Q: What does hybrid DFT (HSE06) give for Cs3K2NaP3H3 (space group R3)?
A: The computed band gap is 1.72 eV.

Task: estimate the HISS result for the (110) face of PdAg₂F₅ (space group No. 15) (9.6 Å thick film).
Answer: VBM depth below vacuum 6.58 eV

Q: What does DFT (PBEsol) give for Co on the Ni site in YNiSi (space group No. 109) (1 of 10 replaced)?
A: The N(E) within ~0.4 eV of E_F is 0.744 states/eV per atom.

Q: What does hybrid DFT (HSE06) give for the (001) face of perovskite CaCrO₃ (5.2 Å thick film) (remark: not the ground state)?
A: The magnetic moment per atom is 0.40 Bohr magnetons per atom.